Simulation summary

DFT (r2SCAN) run on BaNd2Sc2O7 in P42/mnm, T = 600 K finished: a-axis lattice thermal conductivity = 2.4 W/m-K, phonon thermal conductivity along b = 2.4 W/m-K, lattice thermal conductivity κ_l in the c direction = 2.3 W/m-K
DFT (r2SCAN) run on Pm2O3 in P-3m1, at 300 K finished: a-axis lattice thermal conductivity = 5.8 W/m-K, phonon thermal conductivity along b = 5.8 W/m-K, lattice thermal conductivity κ_l in the c direction = 5.5 W/m-K
DFT (r2SCAN) run on DyMoO4F in P21/c, T = 300 K finished: a-axis lattice thermal conductivity = 2.5 W/m-K, phonon thermal conductivity along b = 2.2 W/m-K, lattice thermal conductivity κ_l in the c direction = 2.9 W/m-K
DFT (r2SCAN) run on Zn5Se4S in R3m, T = 300 K finished: lattice heat conductivity = 15 W/m-K, isotopically pure lattice thermal conductivity = 15 W/m-K, lattice contribution to the thermal conductivity with 100 nm grains = 6.1 W/m-K, phonon thermal diffusivity = 8.4 mm²/s, isochoric volumetric heat capacity = 1.76 MJ/(m³ K), heat-capacity-weighted anharmonic phonon linewidth as a percentage of frequency = 1.3
DFT (r2SCAN) run on BiPt3O8 in P63mc, T = 300 K (remark: metallic, and in good metals electrons carry most of the heat; the lattice part leaves out scattering by electrons, so may be too high) finished: a-axis lattice thermal conductivity = 20 W/m-K, phonon thermal conductivity along b = 20 W/m-K, lattice thermal conductivity κ_l in the c direction = 5.3 W/m-K
r²SCAN+rVV10 run on Ba3UVS6 in R-3c, T = 600 K finished: lattice heat conductivity = 1.0 W/m-K, isotopically pure lattice thermal conductivity = 1.0 W/m-K, lattice contribution to the thermal conductivity with 100 nm grains = 0.82 W/m-K, phonon thermal diffusivity = 0.64 mm²/s, isochoric volumetric heat capacity = 1.59 MJ/(m³ K), heat-capacity-weighted anharmonic phonon linewidth as a percentage of frequency = 4.9
DFT (r2SCAN) run on CaAu2O4 in I41/a, T = 300 K finished: a-axis lattice thermal conductivity = 11 W/m-K, phonon thermal conductivity along b = 11 W/m-K, lattice thermal conductivity κ_l in the c direction = 12 W/m-K
r²SCAN+rVV10 run on Bi3ScS6 in P21/m, at 300 K finished: a-axis lattice thermal conductivity = 0.55 W/m-K, phonon thermal conductivity along b = 1.3 W/m-K, lattice thermal conductivity κ_l in the c direction = 0.69 W/m-K
DFT (r2SCAN) run on RhPTe in Pbca, T = 600 K finished: a-axis lattice thermal conductivity = 9.9 W/m-K, phonon thermal conductivity along b = 11 W/m-K, lattice thermal conductivity κ_l in the c direction = 7.8 W/m-K
r²SCAN+U run on BaNi2(PO4)2 in R-3, T = 300 K finished: lattice heat conductivity = 5.0 W/m-K, isotopically pure lattice thermal conductivity = 5.0 W/m-K, lattice contribution to the thermal conductivity with 100 nm grains = 3.7 W/m-K, phonon thermal diffusivity = 2.1 mm²/s, isochoric volumetric heat capacity = 2.36 MJ/(m³ K), heat-capacity-weighted anharmonic phonon linewidth as a percentage of frequency = 1.7
DFT (r2SCAN) run on Mg2TeO5 in C2/c, T = 600 K finished: lattice heat conductivity = 5.1 W/m-K, isotopically pure lattice thermal conductivity = 5.1 W/m-K, lattice contribution to the thermal conductivity with 100 nm grains = 4.1 W/m-K, phonon thermal diffusivity = 1.5 mm²/s, isochoric volumetric heat capacity = 3.40 MJ/(m³ K), heat-capacity-weighted anharmonic phonon linewidth as a percentage of frequency = 3.3
r²SCAN+rVV10 run on Cu4ZrTe4 in I-42m, T = 600 K finished: a-axis lattice thermal conductivity = 1.8 W/m-K, phonon thermal conductivity along b = 1.8 W/m-K, lattice thermal conductivity κ_l in the c direction = 1.4 W/m-K
DFT (r2SCAN) run on Mg3NF3 in Pm-3m, at 300 K finished: lattice heat conductivity = 19 W/m-K, isotopically pure lattice thermal conductivity = 20 W/m-K, lattice contribution to the thermal conductivity with 100 nm grains = 12 W/m-K, phonon thermal diffusivity = 6.2 mm²/s, isochoric volumetric heat capacity = 3.10 MJ/(m³ K), heat-capacity-weighted anharmonic phonon linewidth as a percentage of frequency = 1.6
DFT (r2SCAN) run on Y2CSe in R3m, T = 600 K finished: lattice heat conductivity = 4.4 W/m-K, isotopically pure lattice thermal conductivity = 4.5 W/m-K, lattice contribution to the thermal conductivity with 100 nm grains = 3.6 W/m-K, phonon thermal diffusivity = 2.2 mm²/s, isochoric volumetric heat capacity = 1.98 MJ/(m³ K), heat-capacity-weighted anharmonic phonon linewidth as a percentage of frequency = 3.6
r²SCAN+rVV10 run on Sr4SbPO in I4mm, T = 300 K finished: lattice heat conductivity = 1.7 W/m-K, isotopically pure lattice thermal conductivity = 1.7 W/m-K, lattice contribution to the thermal conductivity with 100 nm grains = 1.2 W/m-K, phonon thermal diffusivity = 1.2 mm²/s, isochoric volumetric heat capacity = 1.37 MJ/(m³ K), heat-capacity-weighted anharmonic phonon linewidth as a percentage of frequency = 3.7
DFT (r2SCAN) run on MgCdS2 in P-4m2, at 300 K finished: lattice heat conductivity = 9.1 W/m-K, isotopically pure lattice thermal conductivity = 9.4 W/m-K, lattice contribution to the thermal conductivity with 100 nm grains = 4.5 W/m-K, phonon thermal diffusivity = 5.8 mm²/s, isochoric volumetric heat capacity = 1.56 MJ/(m³ K), heat-capacity-weighted anharmonic phonon linewidth as a percentage of frequency = 1.0